Computed values

HISS predicts that an O vacancy near the interface of nitrided SiO2 on the polar faces of 4H-SiC (0.9 Å into the amorphous SiO2 from interface 1, the Si face, (0001), of 4H-SiC against nitrided SiO2, at a site bonded to 2 Si) (remark: one site in one model; the same calculation in HSE06 missed its lab check) has an effective correlation energy U (charge +1) of -0.46 eV.